At the r2SCAN on HSE06 geometries level, F on O's site next to Li on Zn's site in InGaZnO4 [P2/m] (Ga and Zn ordered in rows, charge +1, spin 1/2, on the O site with 3 In and 1 Zn at a mean 2.12 Å, about Cs symmetry, nucleus: In with 6 O at 2.14 to 2.24 Å, 4.58 Å from the atom with the most spin, mean of 2 alike) (remark: the sign means little, as η is near 1) shows a ¹¹⁵In nuclear quadrupole coupling constant of 156 MHz.
According to r2SCAN+rVV10, the etch step (*CH2)(*O)2SiF + HF(g) → (*CH2)(*O)SiF2 + *OH (HF breaking the Si-O back bond; CH2 in place of one of the site's O neighbours) on (101)-oriented α-cristobalite SiO2 with 4.9 single surface silanol groups per square nanometer (cell area 1.63 nm²) has a calculated Eg of the thin slab before reaction, surface states included of 6.70 eV, a calculated electronic band gap of the thin slab in the transition structure, with surface states included of 6.49 eV and a calculated electronic band gap of the product-adsorbed thin slab, with surface states included of 6.54 eV.
At the transition-state theory on RPBE with PBEsol's prefactor level, a single Mo adatom at a B step (with a triangular microfacet) of Ru(0001) (remark: the same calculation in r2SCAN+rVV10 missed its lab check on barriers) shows a per-path rate constant for hopping along the foot of the step at 25 °C of 5.0 s⁻¹, a per-path rate constant for hopping along the foot of the step at 100 °C of 1100 s⁻¹, a per-path rate constant for hopping along the foot of the step at 250 °C of 510000 s⁻¹ and a per-path rate constant for hopping along the foot of the step at 400 °C of 1.5e+07 s⁻¹.
At the transition-state theory on HSE06-D3(BJ)//r2SCAN+rVV10 level, H2 adsorbed on Ru(dmbd)(CO)2* on a-HfO2 (6.7 OH per nm²), formed via Ru(dmbd)(CO)3 → Ru(dmbd)(CO)2* + CO (surface cell area 1.19 nm²) (remark: not checked against measurements; one patch of a glass that a learned potential made; the precursor's own reaction is doubtful) shows a log10[k_des,mol (s⁻¹)] at 150 °C of 12.9, a log10[k_des,mol (s⁻¹)] at 250 °C of 12.9, a log10[k_des,mol (s⁻¹)] at 350 °C of 12.9 and a log10[k_des,mol (s⁻¹)] at 450 °C of 12.9.
At the transition-state theory on ωB97M-V//r2SCAN+rVV10 level, the reaction HfCpCl3 → Hf(C5H5)Cl2* + Cl* (opening one of the surface's Si-Si bonds; HfCpCl3 = trichloro(cyclopentadienyl)hafnium) on 2×1-reconstructed Si(100) with both atoms of each dimer terminated by one H apiece (A = 1.18 nm², P = 10 Pa) (remark: r2SCAN+rVV10 missed its lab check on sticking probabilities; the product can fall back, so it assumes a further step that takes 1 s; with estimated vibrations) shows a log10 of the net rate per site in s⁻¹ at 150 °C, ignoring competing reactions of -19.4, a log10 of the net rate per site in s⁻¹ at 250 °C, ignoring competing reactions of -18.6, a log10 of the net rate per site in s⁻¹ at 350 °C, ignoring competing reactions of -18.0 and a log10 of the net rate per site in s⁻¹ at 450 °C, ignoring competing reactions of -17.5.
At the r2SCAN+rVV10 level, the reaction Si-C + H2O → Si-OH + H-C of one molecule with one Si-C bond in hydrogenated a-SiC containing 42 atom % H (Si40C44H60 supercell) (at one typical 1.88 Å bond of the attacked SiC4 unit, leaving-group C attached to 2 H and 2 Si, its other bonds at 107°, 108° and 111° to this one) (remark: this method missed its lab check on reaction energies; the glass is a bond-switching model) shows a Gibbs energy of reaction ΔrG (25 °C, all partial pressures 1 bar) of 1.06 eV, a Gibbs energy of reaction ΔrG (400 °C, all partial pressures 1 bar) of 1.69 eV and a Gibbs energy of reaction ΔrG (900 °C, all partial pressures 1 bar) of 2.49 eV.